Simulation summary

HSE06 ΔSCF on r²SCAN+rVV10 geometries run on (101)-oriented α-cristobalite SiO2 with a single-silanol surface concentration of 4.9 × 10¹⁴ cm⁻², C atom (in C9H17N2O3Zr; bonded to 2 H, N and O) of the adsorbed product of the step O-Zr(C5H5)(NMe2)2* + O3 → O-Zr(C5H5)(NMe2)(NMeCH2-OOOH)* (earlier: ZrCp(NMe2)3 binds at O-H and loses NMe2 as HNMe2), surface coverage 0.61 nm⁻² (remark: its lab check passed, but had no case like this; the product may have lower forms) finished: C 1s core-level binding energy (CLBE, from the surface's pre-adsorption vacuum level, aligned to one measured peak) = 292.77 eV